DFT results

TiTa3Co8 in P-4m2, V substituting for Ta (next to 12 Co and 4 Ta), 1 in 6 by PET-OMat-S (machine-learned potential) → substitution energy 0.45 eV